Simulation summary

1. MoSe2 (space group #11): HSE06+D3(BJ) calculated E_g 0.0 eV [experimental value: MoSe2 (layer-type, P63/mmc): band gap = 1.1 eV]
2. AsCuK4LiP (space group #8): LC-ωPBE calculated direct band gap 6.472 eV
3. AlMg2Ni (space group #194), under uniaxial strain of -0.75% in the [1-100] direction: DFT (r2SCAN) mean strain normal to the load axis 0.243 %
4. S4Se2Sn2Ta (space group #12): r²SCAN+rVV10 average Ta-site bond length (6 nearest neighbors) 2.524 Å
5. Ni2P2Y (space group #129), at the lattice parameters of YIr2P2: rMS-RPBEl DOS within ~0.2 eV of E_F 0.400 states/eV per atom
6. Mn2CoMg (space group F-43m): MACE-MPA-0 (machine-learned potential) (remark: not the ground state) bulk modulus K 106 GPa
7. CaO6Sc2Si (space group #9): SevenNet-l3i5 (machine-learned potential) atomic volume 13 Å^3/atom
8. MoNbW3 (space group #42), at p = 2 GPa: DFT (r2SCAN) DOS within ~0.2 eV of E_F 0.412 states/eV per atom
9. AuMg3Rh4 (space group #141), at p = 10 GPa: DFT (r2SCAN) atomic volume 14 Å^3/atom
10. F5Fr2Pd (space group #123), +1% isotropic strain within the (001) plane: DFT (PBEsol) DOS within ~0.2 eV of E_F 0.069 states/eV per atom, energy difference ΔE with respect to the unstrained lattice 0.013 meV/atom, average in-plane normal stress (+ tensile, − compressive) 0.364 GPa
11. Pb2ZrTiO6 (space group Pmm2), -0.75% biaxial strain in the (001) plane: DFT (PBEsol) (remark: doubtful) longest Zr–neighbour distance in the first coordination sphere 2.354 Å
12. Pt2S6SeTeV2 (space group #1), NM calculation: r²SCAN+D3(BJ) atomic volume 19 Å^3/atom
13. Al3Zn3Zr2 (space group #47), +1.5% isotropic strain within the (100) plane: hybrid DFT (HSE06) calculated E_g 0.0 eV
14. AlCoRhZn (space group #216): DFT (PBEsol) elastic stiffness coefficient c44 122.5 GPa, isotropic Poisson ratio (VRH) 0.291, polycrystalline longitudinal sound velocity 6.169 km s⁻¹, transverse wave speed c_T in a polycrystalline solid 3.350 km s⁻¹, Θ_D (elastic) 482.2 K
15. HfS2Se2V (space group #164), at the lattice parameters of HfTaS2Se2: r²SCAN+SOC total magnetic moment per atom 0.2 μB per atom
16. UCuP2 (space group P4/nmm): hybrid DFT (HSE06) DOS within ~0.2 eV of E_F 0.257 states/eV per atom, near-E_F spin polarization 29.91 %, largest local magnetic moment (spin contribution) 1.869 Bohr magnetons
17. As2K2LiRb3 (space group #166), at the lattice parameters of Rb3K2LiSb2: DFT (r2SCAN) calculated E_g 0.6 eV
18. Al6HfSn4Ti (space group #121): DFT (PBEsol) atomic volume 20 Å^3/atom
19. CuO4Zn3 (space group #215): DFT-LDA heat of formation -1.4 eV per atom
20. BrI2Pt (space group #15): hybrid DFT (HSE06) calculated E_g 1.1 eV
21. AuCu2GeTe4 (space group #42): TASK DOS within ~0.4 eV of E_F 0.410 states/eV per atom
22. Ga2S2Se (space group #166): DFT (r2SCAN) DOS within ~0.2 eV of E_F 0.117 states/eV per atom
23. OsRhPtNi (space group Pmmm), +3.6% biaxial strain in the (010) plane: MACE-MPA-0 (machine-learned potential) atomic volume 14 Å^3/atom
24. Al5GaGe4Rh2Y6 (space group #38): DFT (PBEsol) atomic volume 19 Å^3/atom
25. La2NiCuSi4 (space group Amm2), +2.4% biaxial strain in the (001) plane: vdW-DF3-opt2 DOS within ~0.2 eV of E_F 0.316 states/eV per atom
26. MnNiO7V2 (space group #5): r²SCAN+rVV10 (remark: not the ground state) largest local magnetic moment (spin contribution) 4.135 Bohr magnetons
27. Au2Sb3 (space group #194), at the lattice parameters of Au2Bi3: DFT (PBEsol) calculated E_g 0.0 eV
28. PtSe3Sn (space group #12): rev-vdW-DF2 harmonic average of the effective mass of holes over crystal directions 1.301 m₀
29. C16H4F6P2Se2 (space group P-1): SCAN0 calculated E_g 2.9 eV
30. S5Se3Ta2Ti2 (space group #156), at p = 3 GPa: r²SCAN+D3(BJ) atomic volume 19 Å^3/atom
31. Ba2CdF2Se2 (space group #115): DFT (r2SCAN) strong-absorption onset (α = 10 μm⁻¹) 3.496 eV, spectral reflectance at 589 nm 16.23 %, refractive index at 589 nm 2.349, extinction coefficient k at 589 nm 0.000, refractive index at 193 nm 1.721, extinction coefficient k at 193 nm 1.287
32. BaCrLi2O4 (space group #121), all spins aligned parallel: PBEsol+U total magnetic moment per atom 0.2 μB per atom